Simulation summary

Compound & Space group & Case & Functional & Remark & Surface energy γ [J m-2] \\
\hline
TiAgIn & P63/mmc & (11-20) surface, 7.0 Å film & r2SCAN & - & 1.21 \\
SnFr$_2$I$_4$ & I4/mmm, #139 & (100) slab, film 15.3 angstroms in thickness & r2SCAN & - & 0.06 \\
AuRh$_2$Y$_2$ & P4/mbm, #127 & (100) slab, film 10.7 angstroms in thickness & r2SCAN & - & 1.52 \\
Nb$_{11}$Ta & Immm, #71 & (001) slab, film 9.8 angstroms in thickness & MACE-MPA-0 (machine-learned potential) & - & 2.22 \\
V$_3$Se$_4$ & C2/m, #12 & (010) slab, film 6.7 angstroms in thickness & r2SCAN & not the ground state; doubtful: this method may have relaxed the cell to another structure than the given one & 0.81 \\
Al$_2$Fe$_2$La$_2$C & C2/m, #12 & (010) slab, film 6.3 angstroms in thickness & HISS+SOC & doubtful: it includes the strain energy of another functional's geometry & 1.63 \\
NaSr3Sb2H & Immm & (010) surface, 12.2 Å film & SevenNet-0 (machine-learned potential) & - & 0.44 \\
Ni$_2$Si & P-62m, #189 & (10-10) slab, film 16.6 angstroms in thickness & r2SCAN+rVV10 & doubtful: it includes the strain energy of another functional's geometry & 2.59 \\
ScPdGa & Pnma & (001) surface, 3.7 Å film & HSE06 & doubtful: it includes the strain energy of another functional's geometry & 1.75 \\
LuCa$_2$SbO$_6$ & R-3, #148 & (11-20) slab, film 11.4 angstroms in thickness & HSE06 & - & 1.24 \\
MgHg3ZnTe5 & R3m & (11-20) surface, 9.1 Å film & WC & doubtful: it includes the strain energy of another functional's geometry & 0.26 \\
Sc4Te4Se & C2/m & (110) surface, 7.5 Å film & HSE06 & doubtful: it includes the strain energy of another functional's geometry & 0.92 \\
CuNi$_8$Co$_4$ & C2/m, #12 & (100) slab, film 7.7 angstroms in thickness & EAM (force field) & - & 2.22 \\
B2 Er1 Fe2 & I4/mmm & (1 0 0) facet, 7.1 Å thick film & r2SCAN & - & 1.95 \\
TiCrSiN & R3m, #160 & (11-20) slab, film 5.8 angstroms in thickness & PET-OMat-S (machine-learned potential) & - & 1.65 \\
NaSO2 & P2/c & (001) surface, 11.5 Å film & LDA & doubtful: it includes the strain energy of another functional's geometry & 0.64 \\